Calculated properties

Crystal, Space group, Functional, Remark, "Energy of mixing ΔE_mix (reference states: MnCo2Al and MnCu2Al, both in space group Fm-3m) [meV/atom]"
MnCoCuAl, F-43m, RPA@PBEsol, doubtful: it includes the strain energy of another functional's geometry, 77.52